[r²SCAN] trigonal InAlPAs (P3m1, trigonal), V_As× center (site 3 of 3), 36 atoms/cell (remark: doubtful): total spin magnetic moment of the cell = 0.334 Bohr magnetons, largest atomic spin magnetic moment = 0.029 Bohr magnetons
[HSE06@PBE] monoclinic AlCl₃ (C2/m, monoclinic), 2D slab, 1-layer: calculated direct band gap = 7.110 eV